First-principles data

We ran HSE06 hybrid DFT on wurtzite AlN with Li on 4.17% of the cation sites and P on 4.17% of the cation sites (stress-free, one quasi-random Al44Li2P2N48 cell) (remark: the same calculation in r2SCAN+rVV10 missed its lab check) and found that its electromechanical coupling kt² is 7.2 %.
When wurtzite AlN with Zn on 8.33% of the cation sites and Zr on 8.33% of the cation sites ((0001) film at -3% biaxial strain, one quasi-random Al40Zn4Zr4N48 cell) is calculated with r2SCAN meta-GGA (remark: the same calculation in r2SCAN+rVV10 missed its lab check), the electromechanical coupling kt² is 3.5 %.
When yttrium-doped wurtzite GaN (16.7% of cation sites) ((0001) film, 0% epitaxial strain, one Ga40Y8N48 SQS supercell) is calculated with DFT-LDA (remark: not checked against measurements), the electromechanical coupling kt² is 5.9 %.
When wurtzite GaN with Zn on 16.7% of the cation sites and Ge on 16.7% of the cation sites (stress-free, one quasi-random Ga32Zn8Ge8N48 cell) is calculated with r2SCAN+rVV10 (remark: not checked against measurements), the electromechanical coupling kt² is 1.3 %.
We ran DFT (PBEsol) on wurtzite GaN co-doped with Li (2.08% of cation sites) and Si (4.17% of cation sites) (fully relaxed, single Ga45Si2LiN48 SQS) (remark: not checked against measurements) and found that its electromechanical coupling kt² is 1.5 %.
When wurtzite GaN co-doped with Zn (16.7% of cation sites) and Nb (8.33% of cation sites) (fully relaxed, single Ga36Zn8Nb4N48 SQS) is calculated with DFT-LDA (remark: not checked against measurements), the electromechanical coupling kt² is 2.4 %.
When Hf-substituted wurtzite AlN (cation-site fraction 12.5%) with compensating cation vacancies (cation-site fraction 4.17%) (fully relaxed, single Al40Hf6N48 SQS) is calculated with DFT (PBEsol) (remark: the same calculation in r2SCAN+rVV10 missed its lab check), the electromechanical coupling kt² is 18.6 %.
We ran DFT-LDA on wurtzite AlN with Ti on 2.08% of the cation sites and C on 2.08% of the anion sites (fully relaxed, single Al47TiCN47 SQS) (remark: the same calculation in r2SCAN+rVV10 missed its lab check) and found that its electromechanical coupling kt² is 8.1 %.
When wurtzite GaN with Mg on 16.7% of the cation sites and Si on 16.7% of the cation sites ((0001) film at -2% biaxial strain, one quasi-random Ga32Mg8Si8N48 cell) is calculated with r2SCAN meta-GGA (remark: not checked against measurements), the electromechanical coupling kt² is 0.9 %.
When wurtzite GaN with As on 8.33% of the anion sites (stress-free, Ga48N44As4 cell) is calculated with r2SCAN meta-GGA (remark: not checked against measurements), the electromechanical coupling kt² is 1.2 %.
When scandium-doped wurtzite AlN (8.33% of cation sites) ((0001) film, -2% epitaxial strain, one Al44Sc4N48 SQS supercell) is calculated with DFT (PBEsol) (remark: the same calculation in r2SCAN+rVV10 missed its lab check), the electromechanical coupling kt² is 5.5 %.
When vacancy-compensated Zn-doped wurtzite Al0.75Sc0.25N (Zn on 12.5% of cation sites, vacancies on 4.17% of N sites) (fully relaxed, single Al30Sc12Zn6N46 SQS) is calculated with HSE06 hybrid DFT (remark: the same calculation in r2SCAN+rVV10 missed its lab check), the electromechanical coupling kt² is 17.9 %.
When wurtzite AlN co-doped with Zn (8.33% of cation sites) and Ti (8.33% of cation sites) ((0001) film, -3% epitaxial strain, one Al40Zn4Ti4N48 SQS supercell) is calculated with r2SCAN+rVV10 (remark: this method missed its lab check), the electromechanical coupling kt² is 3.0 %.
When boron-doped wurtzite GaN (16.7% of cation sites) ((0001) film, +2% epitaxial strain, one Ga40B8N48 SQS supercell) is calculated with DFT (PBEsol) (remark: not checked against measurements), the electromechanical coupling kt² is 2.3 %.
We ran DFT (PBEsol) on scandium-doped wurtzite AlN (16.7% of cation sites) ((0001) film, -3% epitaxial strain, one Al40Sc8N48 SQS supercell) (remark: the same calculation in r2SCAN+rVV10 missed its lab check) and found that its electromechanical coupling kt² is 4.7 %.
When calcium-doped wurtzite ZnO (4.17% of cation sites) (fully relaxed, single Zn46Ca2O48 SQS) is calculated with HSE06 hybrid DFT (remark: not checked against measurements), the electromechanical coupling kt² is 8.3 %.
We ran r2SCAN meta-GGA on wurtzite GaN co-doped with Zn (25% of cation sites) and Ti (25% of cation sites) (fully relaxed, single Ga24Zn12Ti12N48 SQS) (remark: not checked against measurements) and found that its electromechanical coupling kt² is 2.5 %.
When wurtzite AlN with Mg on 4.17% of the cation sites and O on 4.17% of the anion sites (fully relaxed, single Al46Mg2N46O2 SQS) is calculated with r2SCAN meta-GGA (remark: the same calculation in r2SCAN+rVV10 missed its lab check), the electromechanical coupling kt² is 7.1 %.
When wz-AlN with Y on 8.33% of all cation sites, ordered into alternate cation layers along c (unstrained Al44Y4N48 supercell) is calculated with DFT (PBEsol) (remark: the same calculation in r2SCAN+rVV10 missed its lab check), the electromechanical coupling kt² is 8.9 %.
When vacancy-compensated Be-doped wurtzite Al0.75Sc0.25N (Be on 18.8% of cation sites, vacancies on 6.25% of N sites) (fully relaxed, single Al27Sc12Be9N45 SQS) is calculated with r2SCAN meta-GGA (remark: the same calculation in r2SCAN+rVV10 missed its lab check), the electromechanical coupling kt² is 21.8 %.
When Ga-substituted wurtzite ZnO (cation-site fraction 8.33%) with compensating cation vacancies (cation-site fraction 4.17%) (fully relaxed, single Zn42Ga4O48 SQS) is calculated with DFT (PBEsol) (remark: not checked against measurements; the gap is narrow, which makes responses unsure), the electromechanical coupling kt² is 7.5 %.
When wurtzite AlN co-doped with Ca (8.33% of cation sites) and Zr (8.33% of cation sites) ((0001) film, 0% epitaxial strain, one Al40Ca4Zr4N48 SQS supercell) is calculated with r2SCAN+rVV10 (remark: this method missed its lab check), the electromechanical coupling kt² is 9.5 %.
When wurtzite AlN with Zn on 16.7% of the cation sites and Zr on 16.7% of the cation sites (stress-free, one quasi-random Al32Zn8Zr8N48 cell) is calculated with r2SCAN+rVV10 (remark: this method missed its lab check), the electromechanical coupling kt² is 11.8 %.
We ran DFT (PBEsol) on scandium-doped wurtzite GaN (50% of cation sites) ((0001) film, +1% epitaxial strain, one Ga24Sc24N48 SQS supercell) (remark: not checked against measurements) and found that its electromechanical coupling kt² is 35.7 %.
When wurtzite AlN with Gd on 16.7% of the cation sites ((0001) film at -2% biaxial strain, one quasi-random Al40Gd8N48 cell) is calculated with r2SCAN+rVV10 (remark: this method missed its lab check), the electromechanical coupling kt² is 4.1 %.
When wz-AlN with Sc on 33.3% of all cation sites, ordered into alternate cation layers along c (unstrained Al32Sc16N48 supercell) is calculated with DFT-LDA (remark: the same calculation in r2SCAN+rVV10 missed its lab check), the electromechanical coupling kt² is 17.2 %.
We ran HSE06 hybrid DFT on erbium-doped wurtzite GaN (16.7% of cation sites) (fully relaxed, single Ga40Er8N48 SQS) (remark: not checked against measurements) and found that its electromechanical coupling kt² is 5.1 %.
When wurtzite GaN with Be on 12.5% of the cation sites and Hf on 12.5% of the cation sites (stress-free, one quasi-random Ga36Be6Hf6N48 cell) is calculated with r2SCAN+rVV10 (remark: not checked against measurements), the electromechanical coupling kt² is 8.1 %.
When wurtzite GaN co-doped with Mg (12.5% of cation sites) and Si (12.5% of cation sites) (fully relaxed, single Ga36Mg6Si6N48 SQS) is calculated with HSE06 hybrid DFT (remark: not checked against measurements), the electromechanical coupling kt² is 2.1 %.
When gallium-doped wurtzite Al0.67Sc0.33N (8.33% of cation sites) ((0001) film, -2% epitaxial strain, one Al28Sc16Ga4N48 SQS supercell) is calculated with DFT-LDA (remark: the same calculation in r2SCAN+rVV10 missed its lab check), the electromechanical coupling kt² is 12.2 %.
When wurtzite AlN co-doped with Ca (8.33% of cation sites) and Hf (8.33% of cation sites) ((0001) film, +3% epitaxial strain, one Al40Ca4Hf4N48 SQS supercell) is calculated with DFT (PBEsol) (remark: the same calculation in r2SCAN+rVV10 missed its lab check), the electromechanical coupling kt² is 24.9 %.
We ran r2SCAN meta-GGA on gallium-doped wurtzite Al0.83Sc0.17N (16.7% of cation sites) (fully relaxed, single Al32Sc8Ga8N48 SQS) (remark: the same calculation in r2SCAN+rVV10 missed its lab check) and found that its electromechanical coupling kt² is 9.0 %.